1. [Fe(C2H4NO2)2(H2O)2](aq), octahedral, quintet, ligand bound by 2 amine N and 2 carboxyl O; ligand, in any protonation state: glycinate: ωB97M-V/SMD//B3LYP-D4 with 12 explicit outer waters (remark: a structure keeps a stray imaginary mode) total IAO charge on the outer water molecules -0.11 e
2. [Rh(NH3)2(H2O)4]3+ cation in aqueous media, oct., spin mult. 1: ωB97M-V/SMD//B3LYP-D4 with 12 explicit outer waters total IAO charge on the outer water molecules 0.71 e
3. [Ni(HO2)(H2O)5]2+ cation in aqueous media, octahedral, quartet, ligand bound by 1 O, protonated at O; ligand, in any protonation state: peroxide: ωB97M-V/SMD//B3LYP-D4 with 12 explicit outer waters (remark: a ligand is largely a radical, so the oxidation state is only formal) total IAO charge on the outer water molecules 0.58 e
4. [Sn(NH2OH)2(H2O)2]2+ cation in aqueous media, seesaw, singlet, ligand bound by 2 O on N, protonated at amine N ×2; ligand, in any protonation state: hydroxylamine: ωB97M-V/SMD//B3LYP-D4 with 12 explicit outer waters total IAO charge on the outer water molecules 0.40 e
5. aqueous species SbOF3(OH)2²⁻, oct., spin mult. 1: ωB97M-V/SMD//B3LYP-D4 with 12 explicit outer waters (remark: a structure keeps a stray imaginary mode) total IAO charge on the outer water molecules -0.45 e
6. aqueous [CuF(H2O)5]²⁺, octahedral, triplet: ωB97M-V/SMD//B3LYP-D4 with 12 explicit outer waters (remark: a species often fell apart among outer waters) total IAO charge on the outer water molecules 0.81 e
7. [WO3Cl2]³⁻(aq), trigonal-bipyramidal geometry, spin doublet: ωB97M-V/SMD//B3LYP-D4 with 12 explicit outer waters (remark: a species may have a lower form) total IAO charge on the outer water molecules -0.84 e
8. [Ce(C6H15NO3)(H2O)5]3+ cation in aqueous media, capped square antiprismatic, doublet, ligand bound by 3 alcohol OH and 1 amine N, protonated at coordinated alcohol O ×3; ligand, in any protonation state: triethanolamine: ωB97M-V/SMD//B3LYP-D4 with 12 explicit outer waters total IAO charge on the outer water molecules 0.61 e